Compound  Symmetry  Functional  Result
tetragonal Ga$_3$Ir$_4$La$_2$Sn  P$\bar{4}$m2, tetragonal  r2SCAN  number of 5p electrons per tin atom in filled states 2.5; occupied Sn 5p band center relative to the Fermi level -3.84 eV
tetragonal AuF$_2$  I4/mcm, tetragonal  r2SCAN  number of 5d electrons per gold atom in filled states 9.3; occupied Au 5d band centre relative to the VBM -2.29 eV; number of 2p electrons per fluorine atom in filled states 5.6; occupied F 2p band centre relative to the VBM -4.78 eV